Calculated properties

Q: What does WC give for monoclinic Ga3AlPBiAs2 [Pm] (remark: doubtful: it includes the strain energy of another functional's geometry)?
A: The energy of mixing ΔE_mix (reference states: Ga3AlPAs3 and Ga3AlPBi3, both in space group Pmm2) is 30.50 meV per atom.